Computed values

Te on S's site in free-standing monolayer 1T-PtS2 was studied in HSE06 (remark: such sites, shapes and spins missed their lab check), where its net spin moment (charge +1) equals 1 μB, its distance from the Te atom to its nearest neighbour, Pt (charge +1) equals 2.62 Å, its Bader charge of the Te atom (charge +1) equals 0.46 e, its net spin moment (charge 0) equals 0.0 μB, its distance from the Te atom to its nearest neighbour, Pt (charge 0) equals 2.62 Å and its Bader charge of the Te atom (charge 0) equals 0.39 e.
Within HSE06, oxygen vacancy with incorporated chlorine near the interface between amorphous HfO2 and the amorphous In2O3 beneath it (2.4 Å into the amorphous In2O3 from interface 1) (remark: one site in one model) is found to have a net spin moment (charge state +1) of 0.00 μB, a length of the Cl atom's shortest bond, to In (charge state +1) of 2.476 Å and an intrinsic atomic orbital (IAO) charge of the Cl atom (charge state +1) of -0.08 e.
Within HSE06, Sc on W's site in free-standing monolayer 2H-WSe2 (remark: the spin is unsure; such sites, shapes and spins missed their lab check) is found to have a net spin moment (charge 0) of 3 μB and a net spin moment (charge -1) of 2 μB.
Within HSE06, Na_Sn point defect in suspended monolayer 1T-SnS2 (remark: the same atoms are lower as another defect; such sites, shapes and spins missed their lab check) is found to have a net spin moment (charge -2) of 1 μB.